Task: estimate the r²SCAN+rVV10 result for Cs1 Dy1 Te3 Zn1 (Cmcm).
Answer: shear modulus 15 GPa and Young's modulus 37 GPa

Q: What does r2SCAN meta-GGA give for O31 Zr16 (P1) (without spin polarization)?
A: The volume is 12.0 Å³/atom.

Q: What does r2SCAN meta-GGA give for In1 Si31 Y16 (Fmm2)?
A: The volume is 19.4 Å³/atom.

Q: What does r2SCAN meta-GGA give for Cs24LaPr7Sb16O48 (P-3m1)?
A: The volume is 23.4 Å³/atom.